First-principles data

r2SCAN+rVV10 shifted to the HSE06 gap predicts that orthorhombic ZrGeTeSe<sub>3</sub> in Cmc2<sub>1</sub> has a theoretical E<sub>onset</sub> − E<sub>g</sub> of 0.25 eV, a direct optical absorption onset E<sub>onset</sub> at 10 μm⁻¹ of 1.63 eV, a linear absorption coefficient (direct transitions, 589 nm) of 10 per μm and an ideal solar cell efficiency η (thickness L = 0.5 μm, direct absorption) of 24.6 %. r2SCAN+rVV10 shifted to the HSE06 gap gives monoclinic CuK<sub>2</sub>AsCl<sub>6</sub> in C2 a theoretical E<sub>onset</sub> − E<sub>g</sub> of 0.76 eV, a direct optical absorption onset E<sub>onset</sub> at 10 μm⁻¹ of 3.07 eV, a linear absorption coefficient (direct transitions, 589 nm) of 0.00 per μm and an ideal solar cell efficiency η (thickness L = 0.5 μm, direct absorption) of 4.0 %. r2SCAN+rVV10 shifted to the HSE06 gap gives La6RhBr10 in P-1 a theoretical E<sub>onset</sub> − E<sub>g</sub> of 0.10 eV, a direct optical absorption onset E<sub>onset</sub> at 10 μm⁻¹ of 1.09 eV, a linear absorption coefficient (direct transitions, 589 nm) of 10 per μm and an ideal solar cell efficiency η (thickness L = 0.5 μm, direct absorption) of 12.4 %. r2SCAN+rVV10 shifted to the HSE06 gap predicts that RbNd2CuSeS3 in No. 63 (remark: 4f levels left out) has a theoretical E<sub>onset</sub> − E<sub>g</sub> of 0.39 eV, a direct optical absorption onset E<sub>onset</sub> at 10 μm⁻¹ of 3.33 eV, a linear absorption coefficient (direct transitions, 589 nm) of 1.1 per μm and an ideal solar cell efficiency η (thickness L = 0.5 μm, direct absorption) of 13.5 %. r2SCAN shifted to the HSE06 gap predicts that tetragonal UBaON<sub>2</sub> in P4/mmm has a theoretical E<sub>onset</sub> − E<sub>g</sub> of 0.28 eV, a direct optical absorption onset E<sub>onset</sub> at 10 μm⁻¹ of 1.91 eV, a linear absorption coefficient (direct transitions, 589 nm) of 16 per μm and an ideal solar cell efficiency η (thickness L = 0.5 μm, direct absorption) of 23.8 %. r2SCAN+rVV10 shifted to the HSE06 gap gives monoclinic SnBiNa<sub>2</sub>Cl<sub>8</sub> in P2/m a theoretical E<sub>onset</sub> − E<sub>g</sub> of 0.05 eV, a direct optical absorption onset E<sub>onset</sub> at 10 μm⁻¹ of 1.06 eV, a linear absorption coefficient (direct transitions, 589 nm) of 0.00 per μm and an ideal solar cell efficiency η (thickness L = 0.5 μm, direct absorption) of 7.9 %. r2SCAN+rVV10 shifted to the HSE06 gap predicts that K2Ag2ZrSe4 in C222 has a theoretical E<sub>onset</sub> − E<sub>g</sub> of 0.43 eV, a direct optical absorption onset E<sub>onset</sub> at 10 μm⁻¹ of 3.30 eV, a linear absorption coefficient (direct transitions, 589 nm) of 0.00 per μm and an ideal solar cell efficiency η (thickness L = 0.5 μm, direct absorption) of 6.1 %. r2SCAN+rVV10 shifted to the HSE06 gap gives monoclinic In<sub>2</sub>TlRbBr<sub>4</sub> in P2/m a theoretical E<sub>onset</sub> − E<sub>g</sub> of 0.08 eV, a direct optical absorption onset E<sub>onset</sub> at 10 μm⁻¹ of 3.40 eV, a linear absorption coefficient (direct transitions, 589 nm) of 0.00 per μm and an ideal solar cell efficiency η (thickness L = 0.5 μm, direct absorption) of 10.4 %.